{"compound": "amorphous In-Ga-Zn oxide (In:Ga:Zn = 3:1:1)", "system": "hydroxyl's O at an O vacancy holding two H (charge +2)", "method": "r²SCAN ΔSCF", "remark": "a learned potential made the glass", "1σ spread of the O 1s core-level binding-energy shift over 4 sites [eV]": 0.64}